r2SCAN meta-GGA run on monoclinic Pd₃Ca₂Sr₂ (space group C2/m) finished: elastic constant (C44) = 18.3 GPa, elastic constant (C55) = 18.9 GPa, elastic constant (C66) = 25.6 GPa, elastic constant (C15) = 1.2 GPa, elastic constant (C25) = 2.7 GPa, elastic constant (C35) = -12.1 GPa
r2SCAN meta-GGA run on orthorhombic SnZn₅La₆ (space group Cmmm) finished: elastic constant (C11) = 86.4 GPa, elastic constant (C12) = 26.1 GPa, elastic constant (C13) = 38.9 GPa, elastic constant (C22) = 75.5 GPa, elastic constant (C23) = 40.6 GPa, elastic constant (C33) = 64.6 GPa
r2SCAN meta-GGA run on Sr2YRhO6 (space group P21/c) finished: elastic constant (C11) = 215 GPa, elastic constant (C12) = 127 GPa, elastic constant (C13) = 109 GPa, elastic constant (C22) = 216 GPa, elastic constant (C23) = 90.0 GPa, elastic constant (C33) = 249 GPa
r2SCAN+rVV10 run on orthorhombic SnLiI₃ (space group Cmc2₁) (remark: elastically unstable) finished: elastic constant (C11) = 24.4 GPa, elastic constant (C12) = 9.5 GPa, elastic constant (C13) = 11.8 GPa, elastic constant (C22) = 18.6 GPa, elastic constant (C23) = 10.2 GPa, elastic constant (C33) = 23.5 GPa
r2SCAN meta-GGA run on tetragonal Al₂Ni₉W (space group P4/mmm) finished: elastic constant (C11) = 319 GPa, elastic constant (C12) = 171 GPa, elastic constant (C13) = 180 GPa, elastic constant (C33) = 297 GPa, elastic constant (C44) = 154 GPa, elastic constant (C66) = 150 GPa
r2SCAN+rVV10 run on triclinic C₂₂H₂₂Cl₂S₂ (space group P-1) finished: elastic constant (C44) = 8.9 GPa, elastic constant (C55) = 4.1 GPa, elastic constant (C66) = 9.4 GPa, elastic constant (C14) = -3.9 GPa, elastic constant (C15) = 1.5 GPa, elastic constant (C16) = -4.5 GPa
r2SCAN meta-GGA run on Li4(OH)3Br (space group P21/m) finished: elastic constant (C44) = 6.8 GPa, elastic constant (C55) = 9.0 GPa, elastic constant (C66) = 14.7 GPa, elastic constant (C15) = 5.5 GPa, elastic constant (C25) = 2.4 GPa, elastic constant (C35) = 5.4 GPa
r2SCAN+rVV10 run on C32H28F6N8O4Zn (space group P-1) finished: elastic constant (C44) = 8.3 GPa, elastic constant (C55) = 5.7 GPa, elastic constant (C66) = 11.0 GPa, elastic constant (C14) = 1.2 GPa, elastic constant (C15) = -2.4 GPa, elastic constant (C16) = -1.0 GPa